DFT results

We ran PBEsol on intermetallic PdNi (P-6m2) and found that its net magnetic moment is 0.54 μB/atom.